First-principles data

At the r2SCAN level, LaZnC in C2/m, No. 12 shows a mean atomic volume of 20 Å³/atom.